r2SCAN+rVV10 gives the etch step *MoO2 + *Cl → MoO2Cl(g) (the Mo is an adatom, and takes Cl from the terrace) on Mo(110) + 3.6 Cl nm⁻² (terrace) (cell area 1.12 nm²) a Bader charge of the reacting Cl atom at the transition state of -0.61 e.